Compound & Space group & System & Method & Remark & Result \\
\hline
methylated amorphous SiO2 (a model of SiOCH), with 2.8 Si-CH3 and 1.4 OH per nm² & - & reaction OH* + OctSH → C8H17S* + H2O (OctSH = 1-octanethiol), 2.90 nm² cell & HSE06-D3(BJ)//r2SCAN+rVV10 & not checked against measurements; one patch of a glass that a learned potential made; the slab may have a lower form & reaction energy (from the separated reactants to the adsorbed products) -0.21 eV; reaction energy (from the separated reactants to the separated products) -0.08 eV; desorption energy of the gaseous product 0.13 eV \\
low-density amorphous InGaZnO4 (5.53 g/cm³) & - & In atom (neighbours O at 2.07, 2.13, 2.14, 2.24 and 2.27 Å; nearest metal Ga at 3.02 Å; 7.21 Å from the defect) at an O vacancy holding one H (charge 0; as H on metal; the missing O was bonded to 1 In and 2 Ga; nearest metals Ga at 1.7 Å, In at 2.3 Å, Ga at 2.5 Å, Ga at 3.5 Å and Zn at 3.6 Å) & LAK on r2SCAN geometries & not checked against measurements; a learned potential made the glass; it may ionize in a larger cell; the isotropic part lacks core polarization; this form is never the stable one in HSE06 & isotropic ¹¹⁵In hyperfine coupling 132 MHz; principal ¹¹⁵In hyperfine value (smallest in size) 130 MHz; principal ¹¹⁵In hyperfine value (middle in size) 131 MHz; principal ¹¹⁵In hyperfine value (largest in size) 134 MHz \\
clean (110) facet of W & - & reaction MoCp2H2 → MoH(C5H5)2* + H* (MoCp2H2 = bis(cyclopentadienyl)dihydridomolybdenum) at a full inhibitor layer of acetylacetone (enol) (bound by Hacac → C5H7O2* + ½ H2; 2.7 per nm²), less one molecule per cell,, 1.48 nm² cell, gas at 10 Pa & transition-state theory on r2SCAN+rVV10 & not checked against measurements; an unconfirmed saddle; assumes that the H is carried off; with estimated vibrations & log10 of the net rate per site in s⁻¹, ignoring competing reactions (150 °C) 4.2; log10 of the net rate per site in s⁻¹, ignoring competing reactions (250 °C) 4.2; log10 of the net rate per site in s⁻¹, ignoring competing reactions (350 °C) 4.1 \\
Sm-substituted m-phase ZrO2 (P21/c) with a Sm cation fraction of 6.25% and a compensating O-vacancy fraction of 1.56% & - & stress-free, one quasi-random Zr30Sm2O63 cell & DFT-LDA & not checked against measurements; 4f levels left out & theoretical band gap (counting any defect levels) 3.6 eV \\
amorphous In-Zn oxide (In:Zn = 2:1) & - & In atom (neighbours O at 2.06, 2.11, 2.12, 2.15 and 2.20 Å; nearest metal In at 3.13 Å; 2.78 Å from the defect) at interstitial H (charge 0; as H on metal; nearest metals Zn at 1.7 Å, Zn at 2.4 Å, In at 2.8 Å, In at 3.1 Å and Zn at 3.2 Å) & LAK on r2SCAN geometries & a learned potential made the glass; the structure isn't a minimum in HSE06; the isotropic part lacks core polarization; this form is never the stable one in HSE06 & isotropic ¹¹⁵In hyperfine coupling -42.3 MHz; principal ¹¹⁵In hyperfine value (smallest in size) -41.3 MHz; principal ¹¹⁵In hyperfine value (middle in size) -42.6 MHz; principal ¹¹⁵In hyperfine value (largest in size) -43.1 MHz \\
4H-silicon carbide & - & native C interstitial neighboring H in an interstitial position, 4H polytype, charge -1, C1 symmetry, local vibrational mode: the highest of 7 found about its light atoms, mainly a stretch of C-H & r²SCAN & further local modes may be missing & anharmonic fundamental wavenumber (along this mode alone) 2821 cm-1; anharmonic first-overtone wavenumber 5482 cm-1; anharmonic fundamental wavenumber (with D in place of H) 2096 cm-1; anharmonic H/D wavenumber ratio 1.346; anharmonic change of the wavenumber (from the harmonic one) -5.3 % \\
an O vacancy in amorphous Ga-Zn oxide (Ga:Zn = 1:1) & - & mean over 3 sites with 2 Ga + 2 Zn around the O site & HSE & a learned potential made the glass; probably too shallow; leaves out levels buried in the valence band & filled Kohn-Sham defect level relative to the conduction band minimum (charge 0) -2.36 eV \\
Ni2Al3 & P-3m1, trigonal & F in an interstitial position & RPBE + defect scattering theory & not checked against measurements & residual resistivity in the dilute limit (averaged over directions) 5.09 μΩ cm per at.% \\
Cu3Au-type Pt3Zn & - & - & rev-vdW-DF2 & not checked against measurements & harmonic free energy of formation at 200 °C -0.311 eV/atom; harmonic free energy of formation at 300 °C -0.310 eV/atom; harmonic free energy of formation at 400 °C -0.309 eV/atom \\
water-induced Si–O bond scission in aqueous Si(OSiH3)(OH)2-OSiH3 (a molecular model of SiO2) & - & 3 further explicit waters, in pure water, associative path & ωB97M-V/SMD//B3LYP-D4 & this method missed its lab check & Gibbs energy of the reactant complex relative to the separated reactants (25 °C) 11.8 kJ/mol; Gibbs energy of the first intermediate relative to the separated reactants (adduct, 25 °C) 52.4 kJ/mol; Gibbs energy of the second intermediate relative to the separated reactants (adduct, 25 °C) 90.3 kJ/mol; Gibbs energy of the third intermediate relative to the separated reactants (adduct, 25 °C) 78.9 kJ/mol; Gibbs energy of the product complex relative to the separated reactants (25 °C) 25.9 kJ/mol \\
β-Si3N4(0001) with 6.0 F and 6.0 NH per nm² & - & Al atom (in C4H10AlO; bonded to O and C, and to 2 F of the surface) of reacted AlMe2(OiPr) (split into C4H10AlFO (with F from the slab, on F) and CH3 (on Si)), coverage 0.67 per nm² & r2SCAN ΔSCF on r2SCAN+rVV10 geometries & its lab check passed, but had no case like this; its calibration, in a metal, may not carry over; other products may be lower & core-level Al 2p3/2 binding energy (from the vacuum level of the adsorbate-free surface, calibrated to one measured line) 79.38 eV \\
one Sc atom on free-standing monolayer 1H-WS2 with two neighbouring empty S columns & - & - & rev-vdW-DF2 on r2SCAN+rVV10 geometries & the same calculation in r2SCAN+rVV10 missed its lab check & binding energy (at its deepest site, against the free atom, positive if bound) 4.83 eV; energy relative to the free atom (at the transition state for passing through) -1.62 eV; energy relative to an adatom on the pristine sheet (at its deepest site) -3.02 eV; energy relative to an adatom on the pristine sheet (at the transition state for passing through) 0.20 eV \\
Al3Ti (titanium trialuminide) & I4/mmm, tetragonal & vacancies created by randomly removing Al atoms, D022 structure, 3.1 per 100 lattice sites, or 4% of the Al sites, atoms at rest, averaged over directions & PBEsol + Kubo-Greenwood & not checked against measurements & residual resistivity 67.1 μΩ cm; residual resistivity per defect concentration 21 μΩ cm per % of sites \\
the gas-phase reaction Zr(NEt2)4 + H2S → Zr(NEt2)3(SH) + HNEt2 & - & - & transition-state theory on PBE0-D3(BJ) & not checked against measurements; the barrier from the reactants' complex may be much higher & log10 of the rate per molecule in s⁻¹ under 100 Pa of the co-reactant (200 °C) 2.0; log10 of the rate per molecule in s⁻¹ under 100 Pa of the co-reactant (300 °C) 1.9; log10 of the rate per molecule in s⁻¹ under 100 Pa of the co-reactant (400 °C) 1.8 \\
the gas-phase reaction InMe2(dmp) + NH3 → InMe(NH2)(dmp) + CH4 & - & dmp: 3-dimethylaminopropyl & CCSD(T)//PBE0-D3(BJ) & not checked against measurements & reaction enthalpy at 298 K -41.0 kJ/mol \\
clean (110) facet of Mo & - & HfCl4 adsorbed on a full inhibitor layer of butanal (bound by butanal → C4H7O* + ½ H2; 5.9 per nm²), 1.54 nm² cell & r2SCAN+rVV10 & not checked against measurements & molecular adsorption energy (negative if bound) -0.51 eV \\
Hf0.5Zr0.5O2:Mg (Pca2₁, 3.12% cation-site substitution, 1.56% of O sites vacant for charge balance) & - & (111) film at 0% biaxial strain, one quasi-random Zr16Hf15MgO63 cell & r2SCAN+rVV10 & - & density 7.998 g/cm³; effective polar phonon frequency 305 cm-1 \\
ferroelectric orthorhombic hafnium oxide & - & Ti dopant on a Hf site, net spin 1 μB at charge -1 and 2 μB at charge -2 & HISS & such values missed their lab check & vertical emission energy if radiative (electron capture at charge -1) 0.17 eV; vertical photoionization energy (electron release from charge -2) 2.29 eV; vertical emission energy if radiative (hole capture at charge -2) 4.68 eV; vertical photoionization energy (hole release from charge -1) 6.80 eV \\
Si-N cleavage reaction in silicon nitride wet etching by aqueous HF2⁻ (model cluster SiF3-NHSiH3) & - & 3 further explicit waters, etchant at 1 mol/L, associative path & DLPNO-CCSD(T)/CBS//B3LYP-D4 plus ωB97M-V/SMD solvation & this method missed its lab check & Gibbs energy of the reactant complex relative to the separated reactants (25 °C) 26.6 kJ/mol; Gibbs energy of the first intermediate relative to the separated reactants (adduct, 25 °C) -17.9 kJ/mol; Gibbs energy of the second intermediate relative to the separated reactants (adduct, 25 °C) -3.9 kJ/mol; Gibbs energy of the third transition state relative to the separated reactants (Si-O forms, 25 °C) 1.2 kJ/mol; Gibbs energy of the third intermediate relative to the separated reactants (adduct, 25 °C) -45.5 kJ/mol; Gibbs energy of the fourth transition state relative to the separated reactants (Si-N breaks and H transfer, 25 °C) -24.8 kJ/mol \\
ordered Ge0.25Si0.75 & P-4m2, tetragonal & W dopant on a Si site, an ordered alloy, on the 1c site with 4 Si neighbours at a mean 2.36 Å, with the pure elements as reservoirs & r2SCAN with HSE06 band edges & not checked against measurements & formation energy with Fermi level in mid gap 3.48 eV; most stable charge with Fermi level in mid gap 0.00 e \\
gas-phase encounter complex of Si(CH3)3(OCH3) and C6H5OH leading to Si(CH3)3(OC6H5) and CH3OH & - & singlet; second reactant: a molecular model of a phenolic hydroxyl; surface modeled: an oxidised carbon mask, or a resist & ωB97X-D3(BJ) & - & entropy at 298 K and 1 bar relative to the separated reactants -158.9 J/(mol K); total Hirshfeld charge on the first reactant's atoms 0.09 e \\
YNi2Si2 & I4/mmm & - & TASK & not checked against measurements & Fermi surface area summed over both spins 29.4 Å⁻²; mean Fermi velocity 5.81 ×10⁵ m/s; density of states at the Fermi level 0.584 states/(eV atom) \\
clean (0001) facet of Ru & - & tricarbonyl(2,3-dimethylbutadiene)ruthenium adsorbed on a full inhibitor layer of ethanol (bound by EtOH → C2H5O* + ½ H2; 5.7 per nm²), 1.57 nm² cell & r2SCAN+rVV10 & - & shortest distance from the molecule's O to an inhibitor's H 2.60 Å; height of the precursor's Ru above the undisturbed layer's top heavy atom 2.7 Å; net Bader charge of the adsorbed molecule -0.02 e \\
clean (2×2)-reconstructed GaN(0001) with gallium adatoms & - & reaction CH4(g) → CH3* + H* (dissociative adsorption; CH3 goes to the Ga rest atom and H to the Ga adatom) at an adatom and the nearest rest atom (bare Ga and bare Ga), 1.05 nm² cell & rev-vdW-DF2//r2SCAN+rVV10 & r2SCAN+rVV10 missed its lab check on barriers & activation barrier (from the adsorbed state) 1.14 eV; transition-state energy (relative to the separated reactants) 1.02 eV; reverse barrier 1.76 eV; overall barrier (largest rise from any state to a later one) 1.14 eV \\